Simulation summary

Crystal, Space group, Case, Functional, Remark, Surface energy per unit area [J/m²]
RhSrAs, P213, "(001) surface plane, 13.0 Å film", DFT (LDA), doubtful: it includes the strain energy of another functional's geometry, 1.13
KTaO3, C2/c, "(110) surface, 7.8 Å film", vdW-DF, doubtful: it includes the strain energy of another functional's geometry, 0.60
AlZnPtRu, F-43m, "(110) surface plane, 12.7 Å film", PET-MAD-S 1.6 (machine-learned potential), -, 1.99
Au3Co2Hf3, P-62m, "(10-10) surface plane, 12.0 Å film", DFT-HSE06, doubtful: it includes the strain energy of another functional's geometry, 2.40